First-principles data

Calculations on an O atom (neighbours Ga at 1.92 Å (which has 4 O), Zn at 1.99 Å (4 O), Zn at 2.01 Å (4 O), Zn at 2.07 Å (4 O); 2.55 Å from the defect) at an O vacancy (charge +2; the missing O was bonded to 4 Zn; nearest metals Zn at 2.2 Å, Zn at 2.3 Å, Zn at 2.5 Å, Zn at 2.6 Å and Zn at 2.7 Å) in amorphous In-Ga-Zn oxide (In:Ga:Zn = 1:3:6) (1 eV broadening, energy scale calibrated to ZnO's measured peak) with r2SCAN with a full core hole (remark: not checked against measurements; a learned potential made the glass) yield a peak absorption cross section at the oxygen K edge (1st peak out of 3) of 1.25 Mb, an O K-edge XAS peak cross-section (peak 2 of 3) of 0.79 Mb and an O K-edge absorption cross section at the 3rd of 3 peaks of 0.47 Mb.
Calculations on an O atom (neighbours Ga at 1.84 Å (which has 4 O), Ga at 1.91 Å (4 O), Ga at 1.96 Å (4 O)) in amorphous phase of InGaZnO4 (270 K/ps quench) (defect-free, quenched sample 3, 1 eV broadening, energy scale calibrated to ZnO's measured peak) with LAK with a full core hole on r2SCAN geometries (remark: not checked against measurements; a learned potential made the glass) yield a peak absorption cross section at the oxygen K edge (1st peak out of 2) of 1.31 Mb and an O K-edge XAS peak cross-section (peak 2 of 2) of 0.65 Mb.
With LAK with a full core hole on r2SCAN geometries, we obtain for an O atom (neighbours Ga at 1.89 Å (which has 5 O), Ga at 2.05 Å (5 O), Ga at 2.07 Å (4 O), Ga at 2.16 Å (5 O); 3.45 Å from the defect) at an O vacancy (charge +2; the missing O was bonded to 3 Ga; nearest metals Ga at 2.4 Å, Ga at 2.5 Å, Ga at 2.6 Å, Ga at 3.5 Å and Ga at 3.5 Å) in amorphous-phase Ga2O3 (1 eV broadening, energy scale calibrated to ZnO's measured peak) (remark: not checked against measurements; a learned potential made the glass; includes a lasting rearrangement of the glass) a peak absorption cross section at the oxygen K edge (1st peak out of 3) of 1.13 Mb, an O K-edge XAS peak cross-section (peak 2 of 3) of 0.67 Mb and an O K-edge absorption cross section at the 3rd of 3 peaks of 0.95 Mb.
Calculations on an O atom (neighbours Zn at 1.88 Å (which has 4 O), In at 2.15 Å (5 O), In at 2.19 Å (5 O)) in amorphous In-Ga-Zn oxide (In:Ga:Zn = 2:1:1) (defect-free, quenched sample 4, 1 eV broadening, energy scale calibrated to ZnO's measured peak) with r2SCAN with a full core hole (remark: not checked against measurements; a learned potential made the glass) yield a peak absorption cross section at the oxygen K edge (1st peak out of 3) of 1.10 Mb, an O K-edge XAS peak cross-section (peak 2 of 3) of 0.52 Mb and an O K-edge absorption cross section at the 3rd of 3 peaks of 0.40 Mb.
Calculations on an O atom (of a hydroxyl; neighbours Zn at 2.03 Å (which has 4 O), In at 2.36 Å (6 O), In at 2.39 Å (6 O); H at 0.969 Å; 0.97 Å from the defect) at interstitial H (charge +1; as a hydroxyl; nearest metals Zn at 2.4 Å, In at 2.7 Å, Ga at 2.8 Å, In at 2.8 Å and Zn at 3.0 Å) in amorphous In-Ga-Zn oxide (In:Ga:Zn = 5:1:3) (1 eV broadening, energy scale calibrated to ZnO's measured peak) with r2SCAN with half a core hole (remark: not checked against measurements; a learned potential made the glass) yield a peak absorption cross section at the oxygen K edge (1st peak out of 2) of 1.12 Mb and an O K-edge XAS peak cross-section (peak 2 of 2) of 1.13 Mb.
With r2SCAN with half a core hole, we obtain for an O atom (neighbours Zn at 1.94 Å (which has 4 O), Zn at 1.97 Å (4 O), In at 2.17 Å (6 O)) in amorphous In-Ga-Zn-O (In:Ga:Zn = 1:1:2) (defect-free, quenched sample 1, 1 eV broadening, energy scale calibrated to ZnO's measured peak) (remark: not checked against measurements; a learned potential made the glass) a peak absorption cross section at the oxygen K edge (1st peak out of 4) of 0.92 Mb, an O K-edge XAS peak cross-section (peak 2 of 4) of 0.96 Mb, an O K-edge absorption cross section at the 3rd of 4 peaks of 1.00 Mb and a maximum cross-section of the 4th of 4 peaks in the O K-edge absorption spectrum of 0.51 Mb.
Calculations on an O atom (neighbours Ga at 1.87 Å (which has 4 O), In at 2.17 Å (5 O), In at 2.17 Å (5 O); 2.91 Å from the defect) at an O vacancy (charge +2; the missing O was bonded to 1 In, 1 Ga and 2 Zn; nearest metals Zn at 2.3 Å, In at 2.7 Å, Zn at 2.7 Å, Ga at 2.9 Å and Ga at 3.3 Å) in amorphous In-Ga-Zn-O (In:Ga:Zn = 3:1:2) (1 eV broadening, energy scale calibrated to ZnO's measured peak) with r2SCAN with half a core hole (remark: not checked against measurements; a learned potential made the glass) yield a peak absorption cross section at the oxygen K edge (1st peak out of 2) of 1.03 Mb and an O K-edge XAS peak cross-section (peak 2 of 2) of 1.09 Mb.
Calculations on an O atom (neighbours Ga at 1.85 Å (which has 4 O), In at 2.14 Å (4 O), Zn at 2.14 Å (4 O), Zn at 2.16 Å (5 O); 2.4 Å from the defect) at an O vacancy (charge +2; the missing O was bonded to 1 In, 1 Ga and 2 Zn; nearest metals In at 2.4 Å, Zn at 2.5 Å, Zn at 2.8 Å, Ga at 3.0 Å and Ga at 3.3 Å) in amorphous In-Ga-Zn-O (In:Ga:Zn = 1:3:2) (1 eV broadening, energy scale calibrated to ZnO's measured peak) with LAK with a full core hole on r2SCAN geometries (remark: not checked against measurements; a learned potential made the glass) yield a peak absorption cross section at the oxygen K edge (1st peak out of 4) of 1.25 Mb, an O K-edge XAS peak cross-section (peak 2 of 4) of 0.96 Mb, an O K-edge absorption cross section at the 3rd of 4 peaks of 0.43 Mb and a maximum cross-section of the 4th of 4 peaks in the O K-edge absorption spectrum of 0.34 Mb.